Simulation summary

When InRb₂CsBr₂Cl₂ (P2/m) is calculated with vdW-DF-cx (remark: doubtful: the cell and its end members may not have kept one structure), the mixing enthalpy with respect to P2/m CsRb₂InBr₄ and P2/m CsRb₂InCl₄ is 14.59 meV per atom.